First-principles data

compound, space group, system, functional, remark, result
Ga2Al4AsPSb4, No. 156, biaxially strained by -0.8% in the (0001) plane, PET-OMAD-S (machine-learned potential), -, E(ε) − E(0) 1.300 meV/atom; avg. in-plane stress (+ = tension) -0.988 GPa
zinc-blende GaAs, F-43m, +1.2% biaxial strain in the (110) plane, DFT (PBE), -, E(ε) − E(0) 2.591 meV/atom; avg. in-plane stress (+ = tension) 1.515 GPa
titanium vanadium phosphide (TiVP2), No. 44, biaxially strained by +2.4% in the (010) plane, DFT-LDA, -, E(ε) − E(0) 11.12 meV/atom; avg. in-plane stress (+ = tension) 5.332 GPa
SiGe, No. 9, biaxially strained by -1% in the (010) plane, DFT (PBEsol), -, E(ε) − E(0) 2.433 meV/atom; avg. in-plane stress (+ = tension) -1.838 GPa
Nb3Sb, Pm-3n, -1% uniaxial strain along [110], DFT (PBE), -, E(ε) − E(0) 1.317 meV/atom; tension-positive uniaxial stress -2.151 GPa
HgZn7Se4S4, No. 6, biaxially strained by -1% in the (001) plane, PET-MAD-S 1.6 (machine-learned potential), -, E(ε) − E(0) 1.761 meV/atom; avg. in-plane stress (+ = tension) -1.302 GPa
NbMoCo6 intermetallic, No. 187, "under uniaxial strain of -2.25% in the [0001] direction, other dimensions fixed", PET-OMat-S (machine-learned potential), -, E(ε) − E(0) 8.174 meV/atom; tension-positive uniaxial stress -10.22 GPa
TiTaRuCo5 intermetallic, No. 25, biaxially strained by -1% in the (100) plane, MACE-MPA-0 (machine-learned potential), -, E(ε) − E(0) 2.090 meV/atom; avg. in-plane stress (+ = tension) -2.744 GPa
Hg3Bi2S2Cl8, No. 12, "under biaxial strain of -3% in the (001) plane, other dimensions fixed", r²SCAN+D3(BJ), -, E(ε) − E(0) 13.63 meV/atom; avg. in-plane stress (+ = tension) -2.734 GPa
indium gallium zinc oxide (InGaZnO4), No. 160, -0.5% uniaxial strain parallel to [0001], DFT (PBEsol), -, E(ε) − E(0) 0.185 meV/atom; tension-positive uniaxial stress -0.877 GPa
Ca2SnO4, Pbam, -0.5% uniaxial strain along [001], r2SCAN meta-GGA, -, E(ε) − E(0) 0.222 meV/atom; tension-positive uniaxial stress -1.097 GPa
GeSi3O8, No. 5, -3% uniaxial strain parallel to [001], DFT (PBEsol), -, E(ε) − E(0) 2.282 meV/atom; tension-positive uniaxial stress -1.209 GPa
tetragonal SrSnO3, No. 140, biaxially strained by -3% in the (100) plane, rigid-ion Morse (force field), -, E(ε) − E(0) 24.86 meV/atom; avg. in-plane stress (+ = tension) -10.39 GPa
lead zirconium titanium oxide (Pb2ZrTiO6), No. 87, biaxially strained by +1.2% in the (001) plane, DFT (PBEsol), -, E(ε) − E(0) 3.194 meV/atom; avg. in-plane stress (+ = tension) 3.335 GPa
Ti4C3N, No. 166, biaxially strained by -1.5% in the (0001) plane, GFN1-xTB (tight binding), -, E(ε) − E(0) 6.507 meV/atom; avg. in-plane stress (+ = tension) -7.551 GPa
NiAs-type MoN, -, biaxially strained by -0.8% in the (10-10) plane, PET-OMat-S (machine-learned potential), -, E(ε) − E(0) 2.625 meV/atom; avg. in-plane stress (+ = tension) -5.405 GPa
tetragonal perovskite SrTaNO2, -, biaxially strained by +3% in the (100) plane, PET-OMat-S (machine-learned potential), -, E(ε) − E(0) 27.54 meV/atom; avg. in-plane stress (+ = tension) 10.49 GPa
Cu7In3, C2, -1% uniaxial strain along [010], PET-OMAD-S (machine-learned potential), -, E(ε) − E(0) 0.499 meV/atom; tension-positive uniaxial stress -0.998 GPa
hafnium tin oxide (HfSn3O8), No. 65, biaxially strained by -1% in the (001) plane, SevenNet-0 (machine-learned potential), -, E(ε) − E(0) 2.158 meV/atom; avg. in-plane stress (+ = tension) -2.775 GPa
wurtzite AlN, No. 186, strained +2.4% in shear between [0001] and [1-100], MEAM (force field), -, E(ε) − E(0) 1.291 meV/atom; shear stress σ_s 1.647 GPa
CoPt2Cu2 intermetallic, No. 160, -3% uniaxial strain parallel to [11-20], EAM (force field), -, E(ε) − E(0) 5.488 meV/atom; tension-positive uniaxial stress -4.898 GPa
V2CO, No. 166, biaxially strained by +2% in the (0001) plane, MACE-MPA-0 (machine-learned potential), -, E(ε) − E(0) 7.683 meV/atom; avg. in-plane stress (+ = tension) 5.609 GPa
titanium vanadium silicide (TiV4Si3), No. 140, biaxially strained by +2.4% in the (001) plane, DFT-LDA, -, E(ε) − E(0) 19.56 meV/atom; avg. in-plane stress (+ = tension) 10.03 GPa
Ru2Co4NiPt intermetallic, No. 10, "under biaxial strain of +3% in the (010) plane, other dimensions fixed", DFT (PBE), doubtful, E(ε) − E(0) 28.99 meV/atom
manganese zirconium titanium oxide (Mn2ZrTiO6), No. 146, +0.5% uniaxial strain parallel to [1-100], rigid-ion Morse (force field), -, E(ε) − E(0) 0.201 meV/atom; tension-positive uniaxial stress 1.047 GPa
WSnSe4, P-6m2, "+2.4% biaxial strain in the (0001) plane, other dimensions held", rev-vdW-DF2, doubtful, E(ε) − E(0) 11.50 meV/atom
Zn3S2Se, No. 119, "under biaxial strain of -1.5% in the (001) plane, other dimensions fixed", PET-OMAD-S (machine-learned potential), -, E(ε) − E(0) 4.570 meV/atom; avg. in-plane stress (+ = tension) -2.492 GPa
Re2FeCu intermetallic, No. 25, "under uniaxial strain of -3.6% in the [001] direction, other dimensions fixed", MACE-MPA-0 (machine-learned potential), -, E(ε) − E(0) 26.89 meV/atom; tension-positive uniaxial stress -19.32 GPa
hafnium zirconium vanadium oxide (Hf2ZrVO8), No. 65, biaxially strained by -1.2% in the (001) plane, MACE-MPA-0 (machine-learned potential), -, E(ε) − E(0) 3.228 meV/atom; avg. in-plane stress (+ = tension) -3.502 GPa
zinc-blende CdTe, No. 216, +0.5% uniaxial strain parallel to [111], DFT (PBEsol), -, E(ε) − E(0) 0.117 meV/atom; tension-positive uniaxial stress 0.256 GPa
cubic LaAlO3, -, biaxially strained by -1% in the (001) plane, PET-OMat-S (machine-learned potential), -, E(ε) − E(0) 2.586 meV/atom; avg. in-plane stress (+ = tension) -3.776 GPa
Cd2SSe, No. 156, "under biaxial strain of +2.25% in the (11-20) plane, other dimensions fixed", DFT (PBEsol), doubtful, E(ε) − E(0) 9.353 meV/atom